Calculated properties

compound  case  functional  remark  energy required for removal at the least strongly held site found, any ligands being taken from the surface [eV]
Si(110) with top-site H termination (one H per top Si atom) and 9.6 Br per nm² substituted for H  removal of one surface atom as SiBr4(g), surface unit cell of 1.25 nm²  HSE06//r²SCAN+rVV10  not checked against measurements; a rebuilt layer, which a real surface needn't reach; an upper bound  3.25
initially clean Al(100) after adsorption of 18.9 Cl atoms per nm²  removal of one surface atom as AlCl3(g), surface unit cell of 1.27 nm²  r²SCAN+rVV10  not checked against measurements; a rebuilt layer, which a real surface needn't reach; an upper bound  -0.26
initially bare Cu(111), after adsorbing 13.7 S per nm²  removal of one surface atom as Cu(g), 0.66 nm² cell  r²SCAN+rVV10  not checked against measurements; a rebuilt layer, which a real surface needn't reach; an upper bound  4.38
Si0.5Ge0.5(100)-(2×1), with one H on each dimer atom, after adsorbing 6.5 O per nm²  removal of one surface atom as SiO(g), 1.23 nm² cell  rev-vdW-DF2//r²SCAN+rVV10  not checked against measurements; a rebuilt layer, which a real surface needn't reach; an upper bound; one random arrangement of the alloy  3.60